r²SCAN run on Sc3HfSn2N2 (P3m1, no. 156) finished: atomic volume = 17 Å³ per atom